Computed values

With r2SCAN+rVV10, we obtain for an unsupported 7-cation-layer (001) slab cleaved from ferroelectric o-HfO<sub>2</sub> (Pca21) (c as the polar axis, unpassivated, surface polarity assigned as cleaved) (remark: not checked against measurements; the film left that phase as it relaxed, and what it became depends on the search) an average Bader charge on the cations of cation plane 7, counting from the surface with positive polarization charge of 2.58 e.
With harmonic transition-state theory on r2SCAN+rVV10//rev-vdW-DF2, we obtain for the surface reaction CH<sub>3</sub>C(O)O* + O* ⟶ CH<sub>2</sub>C(O)O* + OH* on the Ru(0001) slab (remark: the same calculation in rev-vdW-DF2 missed its lab check on barriers; the barrier may be too low, as DFT didn't follow the whole path) a log10 of the forward reaction rate per site in s⁻¹ at unit coverages and 200 °C of -8.4, a log10 of the forward reaction rate per site in s⁻¹ at unit coverages and 300 °C of -4.7, a log10 of the forward reaction rate per site in s⁻¹ at unit coverages and 400 °C of -2.1 and a base-10 logarithm of the per-site reverse rate constant in s⁻¹ at 300 °C and unit coverages of 2.2.
With binary-encounter-Bethe (BEB) theory on Hartree-Fock orbitals with an ωB97M-V threshold, we obtain for gaseous ZnEt(nBu) (name: butyl(ethyl)zinc) (remark: not checked against measurements) a σ<sub>max</sub> (total electron-impact ionization) of 19.3 Å² and an incident electron energy at maximum ionization cross section of 76 eV.
With ωB97M-V//r2SCAN+rVV10, we obtain for CHF<sub>3</sub> on amorphous SiO<sub>2</sub> with 4.1 Si-CH<sub>3</sub> groups/nm² (adsorbed as the whole molecule, 0.69 per square nanometre) (remark: not checked against measurements; one small patch, and a learned potential made the glass) an adsorption energy E<sub>ads</sub> (negative = exothermic) of -0.42 eV.
Calculations on one N atom on free-standing monolayer h-BN with a single N vacancy (the relaxed defect's two sides differ, and one is called the upper) with HSE06-D3(BJ) on r2SCAN+rVV10 geometries (remark: barely checked against measurements) yield a binding energy E<sub>b</sub> at the lowest-energy site (with respect to the isolated atom, positive for binding) of 13.06 eV, an energy relative to ½ N2 (at its deepest site) of -8.19 eV and an energy relative to an adatom on the pristine sheet (at its deepest site) of -12.86 eV.
Calculations on the Σ7 (111) twist grain boundary in rock-salt TiN with RPBE (remark: not checked against measurements) yield a W<sub>sep</sub> of 3.42 J/m2.
Calculations on a Zn atom (bonded to 4 O; 3.91 Å from the defect) at an O vacancy (charge 0; the missing O was bonded to 3 Ga; nearest metals Ga at 1.5 Å, Ga at 1.7 Å, Ga at 2.3 Å, Ga at 3.1 Å and Zn at 3.1 Å) in amorphous In-Ga-Zn oxide (In:Ga:Zn = 1:4:1) with LAK on r2SCAN geometries (remark: such values missed their lab check; a learned potential made the glass) yield a ⁶⁷Zn C_Q of 46.3 MHz.
Calculations on BF<sub>3</sub> on an a-Al<sub>2</sub>O<sub>3</sub> surface with an OH density of 7.2 nm⁻² (adsorbed as the whole molecule, 0.90 per square nanometre) with rev-vdW-DF2//r2SCAN+rVV10 (remark: not checked against measurements; one small patch, and a learned potential made the glass; the surface is metastable, as it has a lower form; a bond of the surface opens) yield an adsorption energy E<sub>ads</sub> (negative = exothermic) of -1.49 eV.